| formula | symmetry | case | functional | remark | result |
|---|---|---|---|---|---|
| α-TeO2 | P41212 | Mo on Te's site | DD-RSH-CAM | - | closest molybdenum–oxygen distance, charge state -2 1.88 Å; Mo off-site displacement, q = -2 0.24 Å |
| cubic Y2O3 | Ia-3 | interstitial Mo | DD-RSH-CAM | - | closest molybdenum–oxygen distance, charge state 0 2.30 Å |
| B-Ta2O5 | - | tantalum-site molybdenum | HSE | - | closest molybdenum–oxygen distance, charge state +1 1.72 Å; Mo off-site displacement, q = +1 0.03 Å; closest molybdenum–oxygen distance, charge state 0 1.72 Å; Mo off-site displacement, q = 0 0.04 Å; closest molybdenum–oxygen distance, charge state -1 1.85 Å; Mo off-site displacement, q = -1 0.08 Å |
| trigonal LiNbO3 | - | molybdenum interstitial | DD-RSH-CAM | - | closest molybdenum–oxygen distance, charge state +2 2.05 Å; closest molybdenum–oxygen distance, charge state +1 2.05 Å; closest molybdenum–oxygen distance, charge state 0 2.09 Å |
| rhombohedral YOF | R-3m, #166 | yttrium-site molybdenum | r²SCAN | - | closest molybdenum–oxygen distance, charge state +3 1.79 Å; Mo off-site displacement, q = +3 0.27 Å; closest molybdenum–oxygen distance, charge state +2 1.83 Å; Mo off-site displacement, q = +2 0.23 Å; closest molybdenum–oxygen distance, charge state 0 2.09 Å; Mo off-site displacement, q = 0 0.20 Å |
| YAG (Y3Al5O12) | - | yttrium-site molybdenum | HSE | - | closest molybdenum–oxygen distance, charge state +3 2.01 Å; Mo off-site displacement, q = +3 0.02 Å; closest molybdenum–oxygen distance, charge state +2 2.07 Å; Mo off-site displacement, q = +2 0.00 Å; closest molybdenum–oxygen distance, charge state 0 2.14 Å; Mo off-site displacement, q = 0 0.07 Å |
| ferroelectric orthorhombic HfO2 | - | molybdenum interstitial | DD-RSH-CAM | - | closest molybdenum–oxygen distance, charge state 0 2.10 Å |
| monoclinic WO3 | P2_1/c, #14 | tungsten-site molybdenum | r²SCAN | this charge state isn't settled | closest molybdenum–oxygen distance, charge state +2 1.75 Å; Mo off-site displacement, q = +2 0.42 Å; closest molybdenum–oxygen distance, charge state -2 1.73 Å; Mo off-site displacement, q = -2 0.08 Å |